{"compound": "SiSSe", "space_group": "No. 65", "method": "r2SCAN+D3(BJ)", "a-axis lattice constant [Å]": 8.549, "unit-cell parameter b [Å]": 9.910, "lattice parameter c [Å]": 3.505}
{"compound": "Ca2RuRh3Si4", "space_group": "No. 115", "system": "rhodium-site gold (site 2 of 3), site fraction 1/12", "method": "r2SCAN", "a-axis lattice constant [Å]": 4.101, "lattice parameter c [Å]": 9.972, "mean dopant-site bond length (CN = 4) [Å]": 2.518, "atomic volume change ΔΩ/Ω_0 [%]": 0.426}
{"compound": "LaTaN2O", "space_group": "No. 11", "method": "PBEsol", "bulk elastic modulus [GPa]": 113}
{"compound": "Rh2B(0 0 1) surface", "space_group": "No. 58", "system": "film 9.4 angstroms in thickness", "method": "BLYP", "WF [eV]": 4.78}
{"compound": "MgSc2SnO6(10-10) surface", "space_group": "No. 164", "system": "film 8.7 angstroms in thickness", "method": "r2SCAN", "surface energy γ [J/m2]": 0.88}
{"compound": "PtCu", "space_group": "I41/amd", "system": "(001) surface, 15.2 Å film", "method": "r2SCAN", "WF [eV]": 5.40}
{"compound": "Ti3Ru", "space_group": "No. 123", "method": "WC", "remark": "doubtful: it includes the strain energy of another functional's geometry", "enthalpy of formation [eV per atom]": -0.37}
{"compound": "MoCrP4", "space_group": "No. 8", "method": "PBEsol+DMFT", "largest lasting magnetic moment of any d shell in the paramagnetic regime [μB]": 0.195, "maximum instantaneous local moment of a d shell [μB]": 1.869, "ratio of the quasiparticle effective mass to the band mass": 1.149}
{"compound": "NbMo3(1 1 0) surface", "space_group": "No. 225", "system": "film 11.2 angstroms in thickness", "method": "SevenNet-0 (machine-learned potential)", "surface energy γ [J/m2]": 2.35}
{"compound": "AlB2-type TiB2", "space_group": "P6/mmm", "system": "Li substituting for Ti, 1 in 8", "method": "OFR2", "remark": "doubtful: it includes the strain energy of another functional's geometry", "energy of substitution [eV]": 3.26}
{"compound": "AuNiSb(1 1 0) surface", "space_group": "No. 216", "system": "film 4.2 angstroms in thickness", "method": "r2SCAN+rVV10", "calculated band gap E_g [eV]": 0.00}
{"compound": "Pd6BBi2", "space_group": "No. 225", "method": "optB88-vdW", "DOS within ~0.4 eV of E_F [states/eV per atom]": 0.589}